## monoclinic Mn2Rh3Pt4 in C2/m
r²SCAN results
remark: metallic, and in good metals electrons carry most of the heat
bulk modulus divided by modulus of rigidity: 2.21
speed of longitudinal sound waves: 4.85 km/s
transverse elastic wave velocity vt: 2.58 km/s
Debye-averaged speed of sound: 2.88 km/s
Debye characteristic temperature: 351 K
minimum phonon thermal conductivity: 0.94 W/m·K

## Sr2Mg2As3 in C2/m
r2SCAN+rVV10 results
E_above_hull: 26 meV per atom
atomization energy per atom: 3.56 eV/atom
ρ: 4.14 g/cm3

## NbCo2Ru in P4/mmm
r²SCAN results
Nb 4d PDOS at EF (states/eV/Nb atom): 0.32
Co 3d PDOS at EF (states/eV/Co atom): 0.49
Ru 4d PDOS at EF (states/eV/Ru atom): 0.71

## triclinic C15H16N2O2 in P-1
HSE06 results
computed band gap Eg: 3.97 eV